Calculated properties

Task: estimate the r2SCAN meta-GGA result for SrCu2ZnAl (Imm2, #44).
Answer: L* (CIELAB colour) 89, a* value -2, b* 9 and C*ab 10

Q: What does r2SCAN meta-GGA give for Y3ScO (Pm-3m)?
A: The L* (CIELAB colour) is 76, the a* value is -2, the b* is 3 and the C*ab is 3.

Q: What does r2SCAN meta-GGA give for La2AgAl3 (Cm, #8)?
A: The L* (CIELAB colour) is 80, the a* value is 0.00, the b* is -1 and the C*ab is 1.

Q: What does r2SCAN meta-GGA give for BaAg3 (Pmmn)?
A: The L* (CIELAB colour) is 84, the a* value is 2, the b* is 3 and the C*ab is 4.